First-principles data

According to rev-vdW-DF2, solid Ti(C5Me5)(C5H7N2)Cl2 (C5H7N2 has SMILES Cc1cc(C)[n-]n1) (molecular crystal, sp. gr. P-1, Z(primitive) = 2) (remark: this method missed its lab check on differences between like compounds; this functional's sublimation energies depend on the pseudopotentials) has a ΔE_sub (static, no vibrations) of 136.2 kJ mol⁻¹, a ΔH_sub(298 K) estimated as ΔE_static − 2RT of 131.3 kJ mol⁻¹, a cohesive energy of the crystal relative to unrelaxed molecules of 142.2 kJ mol⁻¹ and an energy change on relaxing an isolated molecule from its crystal geometry of -5.9 kJ mol⁻¹.
According to r2SCAN-D4//ωB97X-D3(BJ), the reactant complex of the gas-phase oxidative addition Mo(C6H6)(CO)2 + NH3 → MoH(C6H6)(NH2)(CO)2 (singlet) (remark: not checked against measurements) has an enthalpy at 298 K with respect to the infinitely separated reactants of -126.6 kJ mol⁻¹.
At the GGA-PBEsol level, cluster of 4 W atoms on W(110) (non-reacted adsorption configuration) (remark: the same calculation in r2SCAN+rVV10 missed its lab check) shows an energy of the heaped or upright form less the flat-lying form of 2.50 eV.
At the HSE level, a Si vacancy near the interface of SiO2 on Si(001) under 1.5% biaxial compression (7.7 Å into Si from interface 1, 4-fold Si-coordinated site) (remark: one site in one model; this method missed its lab check) shows a thermodynamic charge-state transition energy (-1/-2) measured from the valence band top of amorphous SiO2 of 4.34 eV and a (-1/-2) charge transition level below the CBM of amorphous SiO2 of 3.13 eV.
According to HSE, the N_i–N_i complex in gallium(III) nitride (GaN) (charge +1, spin 1/2, about C1 symmetry, nucleus: Ga with 4 N at 1.93 to 1.95 Å, 2.85 Å from the atom with the most spin) has a ⁶⁹Ga quadrupolar coupling constant CQ of 15.7 MHz, an asymmetry of the EFG tensor of 0.49, a local spin population from Voronoi analysis of 0.012 electrons, a s-orbital spin population in the atom's PAW sphere of 0.004 electrons, a p contribution to the site's PAW-sphere spin magnetisation of 0.009 electrons and a d-projected spin magnetization within the atom's PAW sphere of 0.002 electrons.
According to r2SCAN+rVV10, a loss peak (mostly the O-H stretch of hydrogen-bonded OH bonded to two Hf) in the infrared difference spectrum (after less before, reacting groups only, field normal to the surface, 20 cm-1 line width) of the step O-H* + HfI4 → O-HfI3* + HI on hydroxylated monoclinic HfO2(-111), with 2.3 terminal OH and 2.3 bridging OH per nm² (1.3 nm² cell) (remark: not checked against measurements; the product may have lower forms) has a magnitude of the negative IR difference peak per cell, as the intensity of one line of equal height of 110 km/mol.
According to PBE0-D3(BJ)/SMD//B3LYP-D4, the aqueous cleavage of the Si-N bond of Si(NH2)2-NH in the ring Si(NH2)2NH(SiH2NH)2 (a cluster model of silicon nitride) by F⁻ (3 further explicit waters, etchant at 1 mol/L, associative path) (remark: this method missed its lab check) has a ΔG(separated reactants → reactant complex) at 25 °C of 23.0 kJ mol⁻¹, a G(first intermediate, adduct) − G(separated reactants) at 25 °C of 51.1 kJ mol⁻¹, a ΔG of TS2 vs. separated reactants (H transfer, 25 °C) of 70.5 kJ mol⁻¹, a G_rel of intermediate 2 (adduct, 25 °C, reference: reactants at infinite separation) of 69.1 kJ mol⁻¹, an Int3 adduct free energy vs. free reactants (25 °C) of 70.0 kJ mol⁻¹ and a Gibbs free energy of TS3 (Si-N bond cleavage) relative to the separated reactants at 25 °C of 78.3 kJ mol⁻¹.
According to rev-vdW-DF2, the reaction Ru(EtCp)* → Ru* + (EtCp)* on Al-terminated RuAl(100) (remark: this method puts whole depositions too far uphill) has a reaction energy for separately adsorbed reactants and products of 1.53 eV.
According to CCSD(T)//ωB97X-D3(BJ), the gas-phase ion-pair formation e⁻ + TaEt → Ta⁺ + C2H5⁻ + e⁻ (remark: not checked against measurements; an atom's spin-orbit lowering may be too small) has a thermochemical onset at 0 K of 10.14 eV.
At the PBEsol + dilute-defect thermodynamics level, a Ni_i center in cubic trinickel silicide (Ni3Si) (Pm-3m) (Ni-Ni dumbbell on the Ni site, approximately along ⟨100⟩) (remark: not checked against measurements; uses lower magnetic states in which it wasn't relaxed) shows an effective formation energy at 300 °C in the stoichiometric crystal of 3.58 eV, an E_f^eff (300 °C, 0.2 at.% excess Ni) of 3.28 eV and an E_f^eff (300 °C, 0.2 at.% excess Si) of 3.88 eV.
At the B2GP-PLYP-D3(BJ)//ωB97X-D3(BJ) level, the gas-phase dissociation PbH4 → PbH3 + H (remark: not checked against measurements) shows a bond dissociation energy at 0 K of 2.75 eV.
According to B2GP-PLYP-D3(BJ)//ωB97X-D3(BJ), the appearance of Cl⁺ from gaseous TaCl5(PH3) under electron impact (co-products: TaCl4(PH3) + 2 e⁻) (remark: not checked against measurements) has a thermochemical onset at 0 K of 16.65 eV.